Computed values

Crystal; Space group; Functional; Remark; Relative energy E_rel (reference: F-43m ordering) [meV per atom]
tetragonal NaBaZrBiO6; P4_2/mmc, no. 131; PBE; -; -0.350
cubic MnPtSb; P-43m, no. 215; SCAN; doubtful: it includes the strain energy of another functional's geometry; 267.8
CsRbSnI6; P4/nmm; PBE; doubtful: it includes the strain energy of another functional's geometry; -0.482
tetragonal BaSrHfZrO6; P4_2/mmc, no. 131; PBE; doubtful: it includes the strain energy of another functional's geometry; 0.304
TiSiO4; Pmma; r2SCAN; -; 15.39
LiAuSb; P42/mmc; PBEsol; doubtful: it includes the strain energy of another functional's geometry; 73.82
tetragonal CsRbNaScF6; P4_2/mmc, no. 131; rev-vdW-DF2; -; -1.375